Computed values

VTiB₄ [P6/mmm, #191], (1+1) SL by DFT-HSE06 => calculated band gap 0.00 eV